DFT results

Sc<sub>2</sub>Fe<sub>2</sub>CSn<sub>2</sub>(010) (space group C2/m), film thickness 6.7 Å; r²SCAN+rVV10; E<sub>vac</sub> − E<sub>F</sub> 4.0 eV
TiNbMo<sub>2</sub>N<sub>4</sub>(11-20) (space group P-6m2), film thickness 5.7 Å; BEEF-vdW; electronic DOS in a window of about ±0.2 eV centered on the Fermi energy 0.654 states/eV per atom
Hf<sub>4</sub>C<sub>2</sub>AsS(11-20) (space group P-6m2), film thickness 6.7 Å; optB88-vdW (remark: doubtful: it includes the strain energy of another functional's geometry); E<sub>surf</sub> 2.5 J/m^2
TaNb<sub>2</sub>WS<sub>8</sub> (space group Pmm2); TASK; electronic DOS in a window of about ±0.4 eV centered on the Fermi energy 0.459 states/eV per atom